monoclinic La6Ru2Rh (C2/m) | r2SCAN | ρ × λ (worst axis) 29.3 ×10⁻¹⁶ Ω m² | spin polarization P of the electric current 31 %
orthorhombic VNi6Zn5 (Cmmm) | r2SCAN | ρ × λ (worst axis) 29.4 ×10⁻¹⁶ Ω m²
Ti3VIr2 (P-3m1) | r2SCAN | ρ × λ (worst axis) 17.7 ×10⁻¹⁶ Ω m² | spin polarization P of the electric current -2 %
Ti3Ni4Zn (R-3m) | r2SCAN | ρ × λ (worst axis) 14.9 ×10⁻¹⁶ Ω m²
monoclinic Ag2ZnIn2 (C2/c) | r2SCAN | ρ × λ (worst axis) 13.2 ×10⁻¹⁶ Ω m²
orthorhombic Sc5MgRu6 (Immm) | r2SCAN | ρ × λ (worst axis) 10.9 ×10⁻¹⁶ Ω m²
monoclinic BaIn3Bi4 (C2/m) | r2SCAN+rVV10 | ρ × λ (worst axis) 32.1 ×10⁻¹⁶ Ω m²
monoclinic Ca2ZnAl2 (C2/m) | r2SCAN | ρ × λ (worst axis) 25.5 ×10⁻¹⁶ Ω m²
Ca2Pt2Ag (C2/c) | r2SCAN | ρ × λ (worst axis) 32.4 ×10⁻¹⁶ Ω m²
tetragonal PtB (I4/mmm) | r2SCAN | ρ × λ (worst axis) 56.0 ×10⁻¹⁶ Ω m²
hexagonal PrPtSb (P63mc) | r2SCAN | ρ × λ (worst axis) 82.6 ×10⁻¹⁶ Ω m²
tetragonal FePd3Pt12 (P4/mmm) | r2SCAN | ρ × λ (worst axis) 8.81 ×10⁻¹⁶ Ω m² | spin polarization P of the electric current 18 %